{"formula": "CsSbTe2", "sg": "R3m", "xc": "HSE06 hybrid DFT", "calculated energy band gap [eV]": 1.10}
{"formula": "AlPS2TeSe", "sg": "P1", "xc": "B3LYP", "calculated energy band gap [eV]": 2.42}
{"formula": "K2HfCl4Br2", "sg": "I4/m", "case": "using the Rb2HfCl4Br2 cell parameters", "xc": "evGW0@r2SCAN", "calculated energy band gap [eV]": 7.10}
{"formula": "GaSc3InN5", "sg": "Imm2", "xc": "HSE06 hybrid DFT", "calculated energy band gap [eV]": 2.26}
{"formula": "Sc2BiTe", "sg": "C2/m", "xc": "GGA-PBEsol", "calculated energy band gap [eV]": 0.00}
{"formula": "In3YSb2Te6", "sg": "Cm", "xc": "r2SCAN meta-GGA", "calculated energy band gap [eV]": 0.74}
{"formula": "InAlPAs", "sg": "Pmm2", "case": "(010) biaxial strain, ε∥ = -3.6%, ε⊥ = 0", "xc": "r2SCANh", "calculated energy band gap [eV]": 1.68}
{"formula": "SbI3Br2Cl6", "sg": "P-1", "xc": "rVV10", "calculated energy band gap [eV]": 0.52}
{"formula": "KScO2", "sg": "P4/nmm", "xc": "B1WC", "calculated energy band gap [eV]": 5.10}
{"formula": "thallium(I) hexafluorophosphate", "sg": "R-3m", "case": "(0001) biaxial strain, ε∥ = +1.6%, ε⊥ = 0", "xc": "DD-r2SCANH", "calculated energy band gap [eV]": 9.83}
{"formula": "YCuOTe", "sg": "P4/nmm", "case": "using the LaCuOTe cell parameters", "xc": "HSE06 hybrid DFT", "calculated energy band gap [eV]": 2.00}
{"formula": "Na3AuI2", "sg": "I4/mmm", "xc": "HSE06 hybrid DFT", "calculated energy band gap [eV]": 2.91}
{"formula": "gallium orthoniobate", "sg": "I-4", "case": "[110] axis strained uniaxially by -1%", "xc": "evGW0@PBEsol", "calculated energy band gap [eV]": 7.32}
{"formula": "titanium", "sg": "P6/mmm", "case": "[0001] axis strained uniaxially by -0.75%", "xc": "TASK", "calculated energy band gap [eV]": 0.00, "experiment": "unstrained Ti (P63/mmc): band gap 0 eV (a metal, no gap)"}
{"formula": "MoVC", "sg": "Cmmm", "xc": "DFT-LDA", "calculated energy band gap [eV]": 0.00, "experiment": "MoVC (hexagonal): band gap 0 eV (a metal, no gap)"}
{"formula": "caesium hexafluoroosmate(V)", "sg": "R-3m", "xc": "GGA-PBEsol", "calculated energy band gap [eV]": 1.26}
{"formula": "ScAlN2", "sg": "R-3m", "case": "at 5 GPa", "xc": "HSE06 hybrid DFT", "calculated energy band gap [eV]": 1.82}
{"formula": "NaMnSb", "sg": "P4/nmm", "case": "[100] axis strained uniaxially by -0.5%", "xc": "r2SCAN+rVV10", "calculated energy band gap [eV]": 1.15}
{"formula": "In3AlAsSb3", "sg": "Pm", "xc": "SCAN0", "calculated energy band gap [eV]": 0.89}
{"formula": "calcium sulphide", "sg": "P63/mmc", "case": "[11-20] axis strained uniaxially by -0.5%", "xc": "rSCAN", "calculated energy band gap [eV]": 3.05, "experiment": "unstrained CaS (NaCl type, Fm-3m): band gap 4.43 eV (single crystal, 2 K, indirect, X conduction band to Gamma valence band)"}
{"formula": "Sr2CuO4", "sg": "I4/mmm", "case": "at 16 GPa", "xc": "optB86b-vdW", "calculated energy band gap [eV]": 0.00}
{"formula": "GaAlN2", "sg": "R-3m", "case": "[11-20] axis strained by +2.4%, remaining dimensions unchanged", "xc": "HSE06 hybrid DFT", "calculated energy band gap [eV]": 3.31}
{"formula": "TiZrTaSe6", "sg": "P3m1", "xc": "HSE12", "calculated energy band gap [eV]": 0.00}
{"formula": "Ba4SnSiS8", "sg": "Pm", "xc": "HSE12+SOC", "calculated energy band gap [eV]": 3.83}